Formula  System  Method  Remark  Ga 2p core-level binding energy shift relative to the Ga average in the defect-free film [eV]
a-InGaZnO4 (cooling rate 270 K/ps)  Ga atom (neighbours O at 1.82, 1.84, 1.87 and 1.94 Å; nearest metal Zn at 3.15 Å), no defects, quench #7  HSE06 ΔSCF on r2SCAN geometries  not checked against measurements; a learned potential made the glass  0.04